DFT results

- BaTi2AlO (P4/nmm, #129): DFT (r2SCAN) formation energy from the elements -1.01 eV atom⁻¹
- Zr3WN6 (Ia-3, #206): DFT (r2SCAN) formation energy from the elements -1.39 eV atom⁻¹
- OsBeSi (Ama2, #40): DFT (r2SCAN) formation energy from the elements -0.50 eV atom⁻¹
- Sr3BeIn8I32 (Cm, #8): optB86b-vdW formation energy from the elements -0.69 eV atom⁻¹
- CdMnHf2O7 (Cmcm, #63): DFT (r2SCAN) formation energy from the elements -2.86 eV atom⁻¹
- Ca2SeS (P63/mmc): r2SCAN+rVV10 formation energy from the elements -2.37 eV atom⁻¹
- Ho14Si4As13 (P-3m1, #164): DFT (r2SCAN) formation energy from the elements -1.55 eV atom⁻¹
- AlTe (P-3m1): r2SCAN+rVV10 formation energy from the elements -0.43 eV atom⁻¹
- RaSi (P212121, #19): DFT (r2SCAN) formation energy from the elements -0.30 eV atom⁻¹
- MoNi4Cu2Bi (I-4m2, #119): DFT (r2SCAN) formation energy from the elements 0.04 eV atom⁻¹
- Zr4Pt13Au3 (C2/m, #12): DFT (r2SCAN) formation energy from the elements -0.88 eV atom⁻¹
- CsLu2CuTeSe3 (Cmcm, #63): r2SCAN+rVV10 formation energy from the elements -1.59 eV atom⁻¹
- PtTe8 (C2/m, #12): r2SCAN+rVV10 formation energy from the elements -0.11 eV atom⁻¹
- Si41C39 (Cm, #8): DFT (r2SCAN) formation energy from the elements -0.24 eV atom⁻¹
- B2PoF6 (P31, #144): r2SCAN+rVV10 formation energy from the elements -2.63 eV atom⁻¹
- Sr3Ir8PbGe6Si2 (P4mm): DFT (r2SCAN) formation energy from the elements -0.63 eV atom⁻¹